{"formula": "Y-substituted anatase TiO2 with 2 Y on the Ti sublattice and 1 vacancy on the O sublattice per 24 f.u.", "case": "lowest arrangement found, stress-free, space group Pm, the ideal anatase cell's axes a ≤ b, single domain at 0 K and fixed strain", "xc": "r2SCAN+rVV10 with PBEsol's Born charges and ε∞", "remark": "this method missed its lab check; functionals disagree over twofold along one direction; the cell is polar, so this may be a frozen ferroelectric's response", "smallest principal component of the static permittivity tensor": 24.8, "intermediate principal component of the diagonalized static dielectric tensor": 52.2, "static dielectric constant εs (largest principal component)": 56.5}
{"formula": "perovskite (BaTiO3)_8 cell with In occupying 1 and Ta occupying 1 of the Ti positions", "case": "lowest arrangement found, stress-free, space group Cm, pseudocubic axes a ≤ b ≤ c, single domain at 0 K and fixed strain", "xc": "PBEsol", "remark": "the same calculation in r2SCAN+rVV10 missed its lab check; the cell is polar, so this may be a frozen ferroelectric's response", "smallest principal component of the static permittivity tensor": 27.4, "intermediate principal component of the diagonalized static dielectric tensor": 62.1, "static dielectric constant εs (largest principal component)": 71.0}
{"formula": "rutile TiO2 with 3 B substituting for Ti and 1 B interstitial per 16 formula units", "case": "lowest arrangement found, stress-free, space group P1, the ideal rutile cell's axes a ≤ b, single domain at 0 K and fixed strain", "xc": "LDA", "remark": "the same calculation in r2SCAN+rVV10 missed its lab check; the rutile cell can't hold a distortion that may lower it; the cell is polar, so this may be a frozen ferroelectric's response; undoped rutile TiO2 comes out much too soft", "smallest principal component of the static permittivity tensor": 42.2, "intermediate principal component of the diagonalized static dielectric tensor": 49.5, "static dielectric constant εs (largest principal component)": 75.8}
{"formula": "Ruddlesden-Popper Ca5Ti4O13", "case": "stress-free, space group Cmc21, the ideal Ruddlesden-Popper cell's axes a ≤ b, single domain at 0 K and fixed strain", "xc": "r2SCAN+rVV10 with PBEsol's Born charges and ε∞", "remark": "this method missed its lab check; functionals disagree over twofold along one direction; the cell is polar, so this may be a frozen ferroelectric's response", "smallest principal component of the static permittivity tensor": 41.8, "intermediate principal component of the diagonalized static dielectric tensor": 206, "static dielectric constant εs (largest principal component)": 270}
{"formula": "perovskite SrHfO3 with 1 In for Hf and 1 Nb for Hf in 8 formula units", "case": "lowest arrangement found, stress-free, space group P-1, pseudocubic axes a ≤ b ≤ c, single domain at 0 K and fixed strain", "xc": "LDA", "remark": "the same calculation in r2SCAN+rVV10 missed its lab check", "smallest principal component of the static permittivity tensor": 26.1, "intermediate principal component of the diagonalized static dielectric tensor": 32.7, "static dielectric constant εs (largest principal component)": 34.7}
{"formula": "Ruddlesden-Popper Ca4Hf3O10", "case": "(001) film at +2% biaxial strain, space group P21/c, the ideal Ruddlesden-Popper cell's axes a ≤ b, single domain at 0 K and fixed strain", "xc": "r2SCAN+rVV10 with PBEsol's Born charges and ε∞", "remark": "not checked against measurements; the Ruddlesden-Popper cell can't hold tilts that may lower it", "smallest principal component of the static permittivity tensor": 18.9, "intermediate principal component of the diagonalized static dielectric tensor": 27.8, "static dielectric constant εs (largest principal component)": 27.9}
{"formula": "perovskite SrTiO3 with 1 Sr replaced by Ba and 1 Ti by Hf in a supercell of 8 formula units", "case": "one quasi-random cell, stress-free, space group R3, pseudocubic axes a ≤ b ≤ c, single domain at 0 K and fixed strain", "xc": "LDA", "remark": "the same calculation in r2SCAN+rVV10 missed its lab check; the cell is polar, so this may be a frozen ferroelectric's response; omits the quantum motion that keeps real SrTiO3 non-polar", "smallest principal component of the static permittivity tensor": 92.2, "intermediate principal component of the diagonalized static dielectric tensor": 128, "static dielectric constant εs (largest principal component)": 128}
{"formula": "perovskite BaTiO3 with 4 Bi for Ba and 4 Sc for Ti in 8 formula units", "case": "one quasi-random cell, stress-free, space group Cc, pseudocubic axes a ≤ b ≤ c, single domain at 0 K and fixed strain", "xc": "PBEsol", "remark": "the same calculation in r2SCAN+rVV10 missed its lab check; the cell is polar, so this may be a frozen ferroelectric's response", "smallest principal component of the static permittivity tensor": 20.9, "intermediate principal component of the diagonalized static dielectric tensor": 48.1, "static dielectric constant εs (largest principal component)": 54.6}
{"formula": "perovskite (SrZrO3)_8 cell with 1 O missing and Y occupying 2 of the Zr positions", "case": "lowest arrangement found, stress-free, space group Pm, pseudocubic axes a ≤ b ≤ c, single domain at 0 K and fixed strain", "xc": "LDA", "remark": "the same calculation in r2SCAN+rVV10 missed its lab check; the cell is polar, so this may be a frozen ferroelectric's response", "smallest principal component of the static permittivity tensor": 25.8, "intermediate principal component of the diagonalized static dielectric tensor": 28.4, "static dielectric constant εs (largest principal component)": 38.5}
{"formula": "perovskite CaTiO3 with 1 Ca replaced by Sr and 1 Ti by Hf in a supercell of 8 formula units", "case": "one quasi-random cell, stress-free, space group P1, pseudocubic axes a ≤ b ≤ c, single domain at 0 K and fixed strain", "xc": "r2SCAN+rVV10 with PBEsol's Born charges and ε∞", "remark": "this method missed its lab check; the perovskite cell's tilts and polarity may come from its cation order; a very soft mode makes the permittivity uncertain along one axis; the cell is polar, so this may be a frozen ferroelectric's response; r2SCAN+rVV10 overestimates undoped CaTiO3's permittivity", "smallest principal component of the static permittivity tensor": 95.2, "intermediate principal component of the diagonalized static dielectric tensor": 138, "static dielectric constant εs (largest principal component)": 378}
{"formula": "rutile TiO2 with 1 Bi for Ti and 1 Ta for Ti in 16 formula units", "case": "lowest arrangement found, stress-free, space group C2, the ideal rutile cell's axes a ≤ b, single domain at 0 K and fixed strain", "xc": "LDA", "remark": "the same calculation in r2SCAN+rVV10 missed its lab check; the rutile cell can't hold a distortion that may lower it; a very soft mode makes the permittivity uncertain along one axis; functionals disagree on how polar it is; the cell is polar, so this may be a frozen ferroelectric's response; undoped rutile TiO2 comes out much too soft", "smallest principal component of the static permittivity tensor": 187, "intermediate principal component of the diagonalized static dielectric tensor": 251, "static dielectric constant εs (largest principal component)": 640}
{"formula": "(Zn, Ta) co-doped rutile TiO2 with 2 Zn and 4 Ta on Ti sites in 12 formula units", "case": "lowest arrangement found, stress-free, space group Cmmm, the ideal rutile cell's axes a ≤ b, single domain at 0 K and fixed strain", "xc": "r2SCAN+rVV10 with PBEsol's Born charges and ε∞", "remark": "this method missed its lab check; undoped rutile TiO2 comes out much too soft", "smallest principal component of the static permittivity tensor": 85.7, "intermediate principal component of the diagonalized static dielectric tensor": 133, "static dielectric constant εs (largest principal component)": 134}
{"formula": "periodic (110) heterostructure of alternating BaTiO3 and BaZrO3 perovskite layers", "case": "2 and 2 cation planes in turn, stress-free, space group Pma2, pseudocubic axes a ≤ b, single domain at 0 K and fixed strain", "xc": "r2SCAN+rVV10 with PBEsol's Born charges and ε∞", "remark": "this method missed its lab check; the cell is polar, so this may be a frozen ferroelectric's response", "smallest principal component of the static permittivity tensor": 28.4, "intermediate principal component of the diagonalized static dielectric tensor": 74.7, "static dielectric constant εs (largest principal component)": 94.1}
{"formula": "perovskite (CaTiO3)_8 cell with 1 Ca missing and W occupying 1 of the Ti positions", "case": "lowest arrangement found, stress-free, space group P1, pseudocubic axes a ≤ b ≤ c, single domain at 0 K and fixed strain", "xc": "PBEsol", "remark": "the same calculation in r2SCAN+rVV10 missed its lab check; the perovskite cell's tilts and polarity may come from its cation order; the cell is polar, so this may be a frozen ferroelectric's response; r2SCAN+rVV10 overestimates undoped CaTiO3's permittivity", "smallest principal component of the static permittivity tensor": 99.9, "intermediate principal component of the diagonalized static dielectric tensor": 142, "static dielectric constant εs (largest principal component)": 164}
{"formula": "periodic (111) heterostructure of alternating SrTiO3 and BaZrO3 perovskite layers", "case": "2 and 2 cation planes in turn, stress-free, space group P1, pseudocubic axes a ≤ b ≤ c, single domain at 0 K and fixed strain", "xc": "r2SCAN+rVV10 with PBEsol's Born charges and ε∞", "remark": "this method missed its lab check; functionals disagree on how polar it is; the cell is polar, so this may be a frozen ferroelectric's response; omits the quantum motion that keeps real SrTiO3 non-polar", "smallest principal component of the static permittivity tensor": 116, "intermediate principal component of the diagonalized static dielectric tensor": 433, "static dielectric constant εs (largest principal component)": 464}
{"formula": "perovskite (BaZrO3)_8 cell with 1 O missing and Ga occupying 2 of the Zr positions", "case": "lowest arrangement found, stress-free, space group Amm2, pseudocubic axes a ≤ b ≤ c, single domain at 0 K and fixed strain", "xc": "r2SCAN+rVV10 with PBEsol's Born charges and ε∞", "remark": "this method missed its lab check; its symmetry isn't settled", "smallest principal component of the static permittivity tensor": 36.9, "intermediate principal component of the diagonalized static dielectric tensor": 37.8, "static dielectric constant εs (largest principal component)": 42.6}
{"formula": "perovskite CaTiO3 with 1 Sr for Ca and 1 Zr for Ti in 8 formula units", "case": "one quasi-random cell, stress-free, space group P1, pseudocubic axes a ≤ b ≤ c, single domain at 0 K and fixed strain", "xc": "r2SCAN+rVV10 with PBEsol's Born charges and ε∞", "remark": "this method missed its lab check; the perovskite cell's tilts and polarity may come from its cation order; the cell is polar, so this may be a frozen ferroelectric's response; r2SCAN+rVV10 overestimates undoped CaTiO3's permittivity", "smallest principal component of the static permittivity tensor": 95.9, "intermediate principal component of the diagonalized static dielectric tensor": 162, "static dielectric constant εs (largest principal component)": 192}